{"compound": "Si2N2O", "space_group": "Cmc21", "system": "O on N's site, charge +1, C1 symmetry", "method": "r²SCAN", "mean distance from O to 3 Si neighbours (for the defect's O) [Å]": 1.784, "net spin moment [μB]": 0}